{"formula": "gas-phase reaction Ni(C2Me2)(CO)3 → Ni(CO)3 + butyne", "case": "C2Me2: 2-butyne, butyne: 2-butyne", "xc": "PBE0-D3(BJ)", "minimum Ni-C distance to the leaving ligand in the reactant [angstrom]": 2.150, "longest Ni–C distance to the leaving group in the reactant [angstrom]": 2.174, "total Mayer-Wiberg bond order to the leaving ligand": 0.35, "QTAIM charge of the leaving ligand in the reactant [e]": 0.04, "ΔE_elec for dissociation into unrelaxed fragments [kJ mol⁻¹]": 120}
{"formula": "gas-phase reaction NiCp(allyl) → NiCp + allyl", "xc": "PBE0-D3(BJ)", "minimum Ni-C distance to the leaving ligand in the reactant [angstrom]": 1.918, "longest Ni–C distance to the leaving group in the reactant [angstrom]": 1.974, "total Mayer-Wiberg bond order to the leaving ligand": 1.35, "QTAIM charge of the leaving ligand in the reactant [e]": -0.21, "ΔE_elec for dissociation into unrelaxed fragments [kJ mol⁻¹]": 356}